Simulation summary

amorphous In-Zn-O with In:Zn = 1:1, O atom (bonded to 2 In and 2 Zn; 3.52 Å from the defect) at interstitial H (charge -1; as H on metal; nearest metals Zn at 1.7 Å, In at 1.9 Å, Zn at 2.9 Å, Zn at 3.3 Å and Zn at 3.4 Å)
functional: r²SCAN
remark: such values missed their lab check; a learned potential made the glass; usually not the lowest form at this charge; includes a lasting rearrangement of the glass
quadrupole coupling C_Q of ¹⁷O: -3.48 MHz
field-gradient asymmetry η: 0.31

GeSe glass, reaction Ge-Ge + HF → Ge-F + H-Ge of one molecule with one Ge-Ge bond, at a 2.55 Å bond chosen as representative, where the Ge under attack is bound to 2 Se and 2 Ge and the departing Ge to 3 Se and 1 Ge, the latter's back bonds at 105°, 115° and 132° to the bond
functional: r2SCAN on r2SCAN+rVV10 geometries
remark: the same calculation in r2SCAN+rVV10 missed its lab check on reaction energies; a learned potential made the glass
reaction energy (from the free gas and the empty glass, negative if favourable): 0.19 eV

monoclinic HfO2, N–N defect pair (N_O–N_O), 3-fold Hf-coordinated O site (mean distance 2.08 Å) and 3-fold Hf-coordinated O site (mean distance 2.08 Å), total magnetic moment 2 μB for q = +2 and 1 μB for q = +1
functional: HISS
remark: the spin is unsure; the host also self-traps holes; such barriers missed their lab check, and real ones can be far lower
classical capture barrier from the configuration-coordinate curves (hole capture at charge +1): 0.53 eV
Marcus capture barrier (hole capture at charge +1): 0.54 eV

polar orthorhombic (Pca21) HfO2 with Mg on 6.25% of the cation sites and Ta on 12.5% of the cation sites, σ = 0, one Hf26Ta4Mg2O64 SQS supercell, coherent polarization reversal with polar/spacer layer exchange
functional: r2SCAN+rVV10
mean travel of the anions relative to the cations: 0.552 Å
effective charge of an anion over its travel: -1.97 e

initially bare GaN(10-10), after adsorbing 12.2 Cl per nm², reaction 1/2 Cl2(g) → Cl(surface), 0.99 nm² cell
functional: HSE06//r2SCAN+rVV10
remark: not checked against measurements; a rebuilt layer, which a real surface needn't reach
mean reaction energy (from zero up to this coverage): -1.22 eV
mean reaction energy (from 8.1 per nm² up to this coverage): -0.80 eV

diffusion of the interstitial N in bulk tetragonal MoSi2
functional: r²SCAN
remark: this method missed its lab check
migration barrier: 0.96 eV

bare rutile GeO2(110), ordered monolayer of the phosphonic acid C6H7O3P (R-PO(OH)2 → RPO3H* + H*, R = phenyl, H* on a surface anion), 3.74 molecules per nm², 2 per cell
functional: BEEF-vdW on rev-vdW-DF2 geometries
remark: this kind of calculation missed its lab check; sensitive to the slab's thickness; such changes were mostly too negative; a proton has passed between the heads, so the equation gives their average form
change in work function on coating (the step in the vacuum level, with no band bending): -2.62 eV

Si DB with Si_2O backbonding near the HfO2/Si(001) interface, 0.4 Å into the Si from interface 1, the upper (001) face of Si against HfO2, total charge 0, reaction: Si• + HCl → Si-Cl + H
functional: LC-ωPBE
remark: one path at one site in one model; the released atom ends up bonded, not free; an end point may not be fully relaxed; the path dips below its start; the path dips below its end; the products have a lower arrangement; not checked against measurements
reaction energy (final less initial state): -0.84 eV

Si(110), with one H on each top Si atom, etch step (*Si)(*SiH)2Si• + CF3I(g) → (*Si)(*SiH)2SiI + CF3(g) (the dangling bond taking I from CF3I), 1.25 nm² cell
functional: RPBE//r2SCAN+rVV10
remark: not checked against measurements
adsorption energy before reaction (negative if bound): 0.13 eV
reaction energy (from the separated reactants to the separated products): -0.23 eV
reaction energy (from the separated reactants to the adsorbed products, before desorption): -0.17 eV
desorption energy of the gaseous product: -0.07 eV

the gas-phase dissociative electron attachment e⁻ + AsMe2(tBu) → AsMe(tBu) + CH3⁻
functional: PBE0-D3(BJ)//ωB97X-D3(BJ)
remark: not checked against measurements
thermochemical threshold energy at 0 K: 2.77 eV

C [Fd-3m], Mg on C's site next to O on C's site, charge +1, spin 3/2, about Cs symmetry, nucleus: C with 4 C at 1.52 to 1.55 Å, 4.74 Å from the atom with the most spin, mean of 4 alike
functional: PBEsol on HSE06 geometries
remark: the ground state is unsure
isotropic ¹³C hyperfine coupling a: 6.95 MHz
axial ¹³C hyperfine coupling b (A∥ = a + 2b): 1.66 MHz
net spin on the atom (in its Voronoi cell): 0.036 electrons

the transition state of the gas-phase protolysis W(CH3)6 + HCl → W(CH3)5Cl + CH4, singlet path
functional: ωB97X-D3(BJ)
magnitude of the imaginary frequency: 341 cm-1
total Hirshfeld charge on the first reactant's atoms: -0.03 e

a single Ir adatom on monolayer MoS2 under 1.5% of biaxial tension
functional: HSE06+D3(BJ)//r2SCAN+rVV10
remark: the same calculation in r2SCAN+rVV10 missed its lab check on metal adatoms
adsorption energy from the free atom (negative if bound): -3.167 eV

amorphous In2O3, In atom (bonded to 6 O at 2.09 to 2.37 Å), defect-free, quenched sample 5
functional: r2SCAN with semicore states
remark: such values missed their lab check, which had only other elements; a learned potential made the glass
quadrupole coupling C_Q of ¹¹⁵In: 189 MHz

SiO2(101) (α-cristobalite, 4.9 F nm⁻²), C atom (bonded to 3 H and Al; one of 2 alike) of intact adsorbed AlMe2(OiPr), coverage 0.61 × 10¹⁴ cm⁻²
functional: r2SCAN on r2SCAN+rVV10 geometries
Bader charge of C (ground state): -0.71 e
Bader charge of C (with the core hole, counting its charge): -1.38 e
adsorbate's gain of Bader electrons with the core hole (which overstates the charge transfer): 0.07

a free-standing (001) film of 6 cation layers cut from monoclinic (P21/c) Hf0.5Zr0.5O2, Hf and Zr in alternate planes, with 3 H2O taken up on each face per 27 Å² cell
functional: r2SCAN+rVV10
remark: not checked against measurements; some molecules are loosely bound and turn easily; sensitive to the arrangement of H
magnitude of the difference between its faces' vacuum levels: 1.14 eV
change in ionisation energy from the bare film (from the bulk band edge, mean of both faces): -1.13 eV

amorphous InGaZnO4 generated with a cooling rate of 3 K/ps, pristine
functional: HSE06 on r2SCAN geometries
remark: such values missed their lab check, which had only other elements; a learned potential made the glass
mean size of the quadrupole coupling C_Q of ¹¹⁵In (mean over 8 quenched samples): 217 MHz
mean size of the quadrupole coupling C_Q of ¹¹⁵In (lowest of 8 quenched samples): 191 MHz
mean size of the quadrupole coupling C_Q of ¹¹⁵In (highest of 8 quenched samples): 239 MHz
scatter (1σ) of the mean size of the quadrupole coupling C_Q of ¹¹⁵In (over 8 quenched samples): 15 MHz

Sc2O3 glass, one He atom, at one cell's bottleneck, in a ring of 4 Sc and 4 O atoms, centred 1.51 Å from the nearest atom of the undisturbed glass, closest contact He to Sc 2.15 Å
functional: PBE0-D3(BJ) on r2SCAN+rVV10 geometries
remark: not checked against measurements; a learned potential made the glass; bonds of the glass change; a lower path may be missing
barrier to permeation (highest point of the easiest path through the glass, relative to the free gas): 1.94 eV
barrier to diffusion (highest point of the easiest path through the glass, relative to the lowest site): 1.64 eV

zincite (ZnO), Na–Li defect pair (Na_Zn–Li_i), charge 0, Cs symmetry, local vibrational mode: the highest of 2
functional: PBEsol at r2SCAN's lattice
remark: its lab check passed, but had no case like this; the structure may be metastable in r2SCAN
harmonic wavenumber: 637 cm-1

bare (010) facet of the β polymorph of Ga2O3, ordered monolayer of the amine C6H7N (R-NH2 → RNH2*, R = phenyl), Γ = 1.46 molecules nm⁻², 1/cell
functional: optB88-vdW on rev-vdW-DF2 geometries
remark: not checked against measurements; the uncoated surface has a lower, rebuilt form
reaction energy per molecule (from the uncoated surface and the gas, negative if favourable): -2.09 eV

O2 interstitial in amorphous In-Ga oxide with a cation ratio of In:Ga = 1:5, charge -2, as a peroxide ion, with O bonded to Ga at 2.01 Å, Ga at 2.09 Å, and O bonded to In at 2.29 Å, In at 2.39 Å
functional: r²SCAN
remark: a learned potential made the glass
O-O bond length: 1.484 Å
highest harmonic wavenumber of the defect's atoms, with the host held: 874 cm-1
mean Bader charge of that O: -0.70 e

adsorbed Rh(acac)(CO)2 → adsorbed Rh(CO)2 + adsorbed acac on Rh(211) pre-covered by CH3 at 5.6 nm⁻², 1.78 nm² cell, acac: acetylacetonate
functional: RPBE//rev-vdW-DF2
remark: the reactant is unbound in this method, so this means little
activation barrier from the adsorbed reactant: 0.28 eV

theta-Al2O3, H–H defect pair (H_i–H_i), charge +1, spin 1/2, about C1 symmetry, nucleus: Al with 6 O at 1.85 to 2.01 Å, 3.99 Å from the atom with the most spin
functional: r2SCAN on HSE06 geometries
remark: this charge is never the stable one; the isotropic part lacks core polarization
isotropic ²⁷Al hyperfine coupling a: 19.0 MHz
axial ²⁷Al hyperfine coupling b (A∥ = a + 2b): 1.41 MHz

zinc-blende GaAs [F-43m], N on As's site next to O on As's site, charge 0, spin 1/2, about Cs symmetry, nucleus: As with 4 Ga at 2.44 to 2.55 Å, 2.55 Å from the atom with the most spin, mean of 2 alike
functional: DD-PBE0 on HSE06 geometries
remark: this charge is never the stable one
quadrupole coupling eQVzz/h of ⁷⁵As: 29.4 MHz
net spin on the atom (in its Voronoi cell): 0.071 electrons

aqueous conversion of [Ce(C2H3O2)(OH)(H2O)6]²⁺ (tricapped trigonal prismatic, singlet, ligand bound by 2 carboxyl O) to [Ce(C2H3O2)(OH)(H2O)5]²⁺ (dodecahedral, singlet, ligand bound by 2 carboxyl O), balanced by liquid water; ligand, in any protonation state: acetate
functional: LC-ωPBE-D3(BJ)/SMD//B3LYP-D4 with no outer waters
remark: not checked against measurements
standard Gibbs energy change at 25 °C: -12.1 kJ/mol

CH2NH* → CHNH* + H* step on a η2-CuAl(001) slab with Al/Cu termination, Miller indices referred to axes b < c < a
functional: r2SCAN+rVV10//rev-vdW-DF2
remark: not checked against measurements
reaction energy (each species adsorbed separately): 0.47 eV

Σ9 (771)/(-5-57)[1-10] asymmetric tilt grain boundary in rock-salt MgO
functional: r²SCAN
remark: not checked against measurements
work of separation to the crystal's plain, relaxed faces: 4.27 J/m²
work of cleaving the perfect crystal on the boundary's planes: 6.95 J/m²

the reactant complex of the gas-phase ligand exchange WH2(O)F2 + BH3 → WH3(O)F + BH2F, singlet
functional: PW6B95-D3(BJ)//ωB97X-D3(BJ)
remark: not checked against measurements
enthalpy at 298 K relative to the separated reactants: -101.4 kJ/mol

amorphous In-Zn-O with In:Zn = 2:1, O atom (neighbours Zn at 2.04 Å (which has 4 O), In at 2.17 Å (5 O), In at 2.18 Å (5 O), In at 2.50 Å (5 O); 2.21 Å from the defect) at an O vacancy (charge +2; the missing O was bonded to 3 In and 1 Zn; nearest metals Zn at 2.1 Å, In at 2.4 Å, In at 2.5 Å, In at 3.0 Å and Zn at 3.7 Å)
functional: LAK ΔSCF on r2SCAN geometries
remark: not checked against measurements; a learned potential made the glass; includes a lasting rearrangement of the glass; without the cell's charged background, about 0.2 eV higher per unit of positive charge
core-level O 1s binding-energy shift (relative to its element's mean in the defect-free film): 0.15 eV

cubic GaP [F-43m], cleavage along the (111) plane, interlayer spacing 2.36 Å at the cut, Ga termination on one face and P on the other
functional: r²SCAN
remark: not checked against measurements; may depend on the slab's thickness
relaxed work of separation (both faces together, in the 1×1 cell): 3.23 J/m²
rigid work of separation (both faces together, unrelaxed): 3.30 J/m²
rigid work of separation per broken bond: 2.65 eV

a shorted capacitor of polar (Pca21) Hf0.5Zr0.5O2 (001) between Ta-ended TaN(111) electrodes, 8 cation planes thick, ordered alloy, rock-salt TaN strained to fit the film, abrupt single-domain model, polarization counted from cubic fluorite, with 1/2 O removed and 1/2 F added for each outermost cation at its top interface, polarized away from the top interface
functional: LDA on r2SCAN+rVV10 geometries
remark: not checked against measurements
out-of-plane electric field in the film (negative if it opposes the polarization): 2.9 MV/cm

Sc(acac)3 adsorbed on Al/Sc-terminated Al3Sc(111) precovered with 3.4 C2H5 per nm², 2.03 nm² cell, acac: acetylacetonate
functional: optB88-vdW//rev-vdW-DF2
remark: the same calculation in rev-vdW-DF2 missed its lab check on clean surfaces; the layer rearranges into a higher form than its reference, and a lower one may exist
adsorption energy (negative if bound): -1.90 eV
change in adsorption energy from the clean surface (positive if weaker): 1.24 eV